At the PBEsol level, infinite-layer CaCuO$_{2}$ ([001]–[100] shear strain: +1.8%) shows a density of states within about 0.2 eV of the Fermi energy of 0.178 states/eV per atom, a ⟨v$_{F}$⟩ of 6.615 10⁵ m/s, an E$_{strain}$ of 0.460 meV per atom and a τ$_{shear}$ of 0.713 GPa. At the OFR2 level, Pt3 Zn4 in #166 shows a density of states within about 0.2 eV of the Fermi energy of 0.354 states/eV per atom. At the optPBE-vdW level, PdGeS in Pca21 (+1.5% biaxial strain in the (010) plane) shows an optical reflectance for 589 nm light of 56.62 %, a real part of the complex refractive index at 589 nm of 4.133, an extinction coefficient κ (λ = 589 nm) of 3.430, a real part of the complex refractive index at 193 nm of 1.433 and an extinction coefficient κ (λ = 193 nm) of 1.474. According to r2SCAN, Co1 Fe2 Ga4 Hf2 Ir4 Ni3 in #42 has a density of states within about 0.4 eV of the Fermi energy of 0.469 states/eV per atom, an electron spin polarization in an energy window around E$_{F}$ of -5.05 % and a max. atomic spin moment m$_{s}$ of 2.950 Bohr magnetons. According to r2SCAN, Co1 Fe3 N4 in #25 has a volume per atom of 9 Å³/atom. According to r2SCAN, Pd7 Sn1 in #225 has a density of states within about 0.2 eV of the Fermi energy of 1.124 states/eV per atom. According to PET-OMat-S (machine-learned potential), Al4As3Sb in R3m has a volume per atom of 25 Å³/atom. According to HISS, Ca3 Ge1 Ni7 Si1 in #166 (R$\bar{3}$m ordered phase, 100% dissimilar pairs) has a density of states within about 0.4 eV of the Fermi energy of 0.334 states/eV per atom. According to MACE-MPA-0 (machine-learned potential), Co2 Ge4 Ir1 Ni1 in #6 has a bulk modulus B$_{0}$ of 144 GPa. According to HISS, Ag1 Bi1 Ni3 Pd3 in #38 (antiferromagnetic order between adjacent (001) planes) (remark: doubtful: the run may have ended in a false, metastable or unconverged electronic or spin state) has a density of states within about 0.4 eV of the Fermi energy of 0.305 states/eV per atom. At the PBEsol level, Al3 B3 N3 P2 Sb1 in #157 (+0.75% isotropic strain within the (0001) plane) shows a median optical transition energy of 5.171 eV, an E$_{strain}$ of 1.473 meV per atom and a half-trace of the in-plane stress tensor (compression negative) of 2.847 GPa. At the PBEsol level, Mo2 Nb2 Ta1 W6 in #8 (-1% isotropic strain within the (100) plane) shows a volume per atom of 16 Å³/atom.